Computed values

crystal & space group & functional & remark & formation energy [eV per atom] \\
\hline
Al$_{10}$TaW & P312 & LAK & doubtful: it includes the strain energy of another functional's geometry & -0.19 \\